First-principles data

[HSE06 on r²SCAN+rVV10 geometries] ZrO2 (polar orthorhombic, Pca2_1) with Mg on 3.12% of cation sites and O-site vacancies of which 1.56% of O sites are compensating and 1.56% uncompensated, stress-free, one quasi-random Zr31MgO62 cell, uniform polarization reversal with the polar and spacer layers swapping roles: calculated Eg (at the transition state) = 2.18 eV